Cd₂SeTe(110)/Sc₃RuC₄ interface
functional: r²SCAN with HSE06 band edges
remark: this method failed its lab check
electron barrier: -0.35 eV
hole barrier: 1.44 eV

P63/mmc Nb2AlC(0001) on R-3m B6As(01-12)
functional: r²SCAN+rVV10 with HSE06 band edges
remark: this method failed a lab check: a barrier's change between two metals on one substrate
electron barrier: 1.08 eV
hole barrier: 2.31 eV

film of Hf₂Ge(101) on Ba₄Sb₂O(001)
functional: r²SCAN+rVV10 with HSE06 band edges
remark: this method failed a lab check: a barrier's change between two metals on one substrate
electron barrier: 0.10 eV
hole barrier: 0.86 eV

crystalline Tc₃Nb deposited on a-HfO₂, interfacial oxygen 2 nm⁻²
functional: r²SCAN
remark: a learned potential made the glass
work function of the parted electrode: 4.762 eV
unrelaxed work of separation: 2.971 J/m²

I-42d AgInTe2(110) on P-4m2 CdZnTe2(112) [zincblende (110)], fit 2
functional: r²SCAN+rVV10
remark: not checked against measurements
valence offset (film less substrate): 0.23 eV
conduction offset (film less substrate): -0.50 eV

ZnSiAs₂(101) with an AgInS₂(101) overlayer, fit 2
functional: r²SCAN+rVV10 with HSE06 band edges
remark: this method missed its lab check
valence offset (film less substrate): -0.41 eV
conduction offset (film less substrate): -0.65 eV

interface between Zn(0001) and AlF₃(101̄0)
functional: r²SCAN+rVV10
spacing: 2.71 Å

film of TaIr₃(110) on AlAs(110)
functional: r²SCAN+rVV10 with HSE06 band edges
remark: this method failed a lab check: a barrier's change between two metals on one substrate
electron barrier: 0.93 eV
hole barrier: 1.05 eV

3C-SiC(110)/Mg₃La interface
functional: r²SCAN with HSE06 band edges
remark: this method failed its lab check
electron barrier: 0.86 eV
hole barrier: 1.36 eV

P4/nmm BaHfN2(001) on I-42d AgAlS2(101)
functional: r²SCAN+rVV10
work of separation: 0.99 J/m²
shortest distance across: 2.05 Å
interface dipole: -2.46 eV

film of a-Ta₀.₇Lu₀.₃O₂.₂ on GaN
functional: r²SCAN with hybrid band edges
remark: a learned potential made the glass; this method failed a lab check: barrier for electrons
electron barrier: 1.293 eV

phosphorene covered by SiC₂N₄(100) (distorted by relaxation)
functional: r²SCAN+rVV10
remark: this method missed its lab check
electronic permittivity of the film's bulk crystal along the normal: 2.49